DFT results

r2SCAN run on MgHf3N4 (space group No. 65) finished: bulk modulus = 247 GPa
r2SCAN+rVV10 run on sodium hexachlorohafnate (space group No. 148), (0001)-oriented surface finished: χ (semilocal DFT) = 3.67 eV, semilocal ionisation potential IP = E_vac − EV = 8.23 eV
r2SCAN with independent particles and HSE06's gap, at 589 nm run on lead(II) pyrophosphate (space group No. 2), gap: HSE06, wavelength: 589, thickness: 500 finished: index of refraction at λ = 589 nm (if hν is below the direct bandgap) = 1.90, birefringence at 589 nm (if below the direct band gap) = 0.023
r2SCAN+rVV10 run on SmCo4Sn6 (space group No. 121) (remark: 4f moments left out) finished: magnetic moment per atom = 0.2 μB per atom
the study of doping limits (r2SCAN+rVV10, against HSE06's band edges) run on Ca3SbAs (space group No. 59) finished: n-type doping limit (E_CBM − EF) = -0.29 eV
r2SCAN+rVV10 run on half-Heusler yttrium palladium bismuthide, (310)-oriented surface finished: γ_surf = 1.4 J/m2
r2SCAN run on CaCu6O6F2 (space group No. 166) finished: max. atomic moment = 0.45 μB, μ_0M_s = 0.00 T, absolute spin polarisation at the Fermi level = 100 %, ferromagnetic stabilization energy relative to the lowest competing magnetic order = -31 meV per magnetic atom
r2SCAN+rVV10 run on SrSb2P (space group No. 12) finished: degree of elongation of the equilibrium particle shape = 1.08, equilibrium crystal shape (ECS) flatness = 1.135, Wulff area fraction of the main facet family = 43 %, Wulff-shape surface energy Σγ_hkl A_hkl/ΣA_hkl = 0.54 J/m2, energy of formation of a 5 nm nanocrystal = -0.450 eV per atom, equilibrium morphology sphericity = 0.91
r2SCAN run on B2 MnNi (space group Pm-3m) finished: lowest antisite pair formation energy = 1.44 eV
r2SCAN+rVV10, against HSE06's band edges run on wurtzite CdTe (space group P63mc), Cu on Cd's site finished: acceptor ionization energy = 0.54 eV, ionization energy of the deepest defect level, measured from the nearer band edge = 0.54 eV
r2SCAN run on Ruddlesden-Popper Ba2PbO4 (space group I4/mmm) finished: modulus of elasticity in shear = 48 GPa, Young's modulus (Y) = 123 GPa
a search for surface states (r2SCAN) run on MgO (space group Pm-3m) (remark: a learned potential puts a cut that couldn't be used 0.75 J/m² lower; the crystal distorts in a learned potential) finished: calculated Eg(surface, semilocal) = 1.94 eV